First-principles data

Al1 Fe4 Si3 (P4/mmm), interstitial Cu (Cuᵢ) by r2SCAN meta-GGA => change of the cell's net moment with one Cu atom added 0.59 μB
BaCuScTe3 (Cmcm), (010) surface by r2SCAN meta-GGA => surface energy 0.50 J/m2
ThGe2 (Cmmm) by DFT (PBEsol) => density 9.20 g/cm³, energy above competing phases -22 meV/atom, states at Fermi level 0.36 per eV per atom; vs observed: ThGe2 (ZrSi2 type, Cmcm): density = 8.64 g/cm³ (pycnometry)
K3ScSb2 (Ibam) by r2SCAN+rVV10 => volume 39.2 Å³/atom